{"formula": "amorphous In-Ga-Zn oxide (In:Ga:Zn = 3:1:2)", "case": "In atom (bonded to 5 O; 2.58 Å from the defect) at an O vacancy (charge +2; the missing O was bonded to 3 In; nearest metals In at 2.5 Å, In at 2.6 Å, In at 3.0 Å, Zn at 3.2 Å and Zn at 3.4 Å)", "xc": "DFT (r2SCAN)", "remark": "not checked against measurements; a learned potential made the glass; without the cell's charged background, about 0.2 eV higher per unit of positive charge; with the core hole its sign may differ", "In 1s XPS binding energy shift (initial-state approximation) referenced to the mean of all In sites in the defect-free film [eV]": -0.05, "initial-state contribution to the In 1s binding energy shift, referenced to the same atom with no defect present [eV]": -0.22}